DFT results

1. amorphous InGaZnO4 (cooled at 3 K/ps), O atom (of a hydroxyl; neighbours Ga at 2.04 Å (which has 5 O), Zn at 2.16 Å (5 O), In at 2.18 Å (6 O); H at 1.001 Å; 1.0 Å from the defect) at interstitial H (charge +1; as a hydroxyl; nearest metals Zn at 2.3 Å, Ga at 2.4 Å, Zn at 2.4 Å, In at 2.6 Å and Zn at 2.7 Å), 1 eV broadening, energy scale calibrated to ZnO's measured peak: LAK with a full core hole on r2SCAN geometries (remark: such values missed their lab check; a learned potential made the glass) leading-edge position of the O K-edge XAS at σ_abs = 0.25 Mb 533.99 eV, absorption-weighted mean photon energy ⟨E⟩ at the O K edge from 528 to 548 eV 539.64 eV, O K-edge XAS peak position (only peak) 538.7 eV